r2SCAN (VASP, on a learned potential's structure, cutoff ev: 450, mesh ang: 32) gives a Σ11(113) grain boundary in Ir with P for its roomy atom a per-defect segregation energy of -1.69 eV and a grain boundary energy of -1.61 J/m2.
kinetic Monte Carlo on r2SCAN (VASP, runs: 64) gives oxygen on Mo(110), after 99 L of O2 at 450 K an oxygen coverage of 0.76 ML.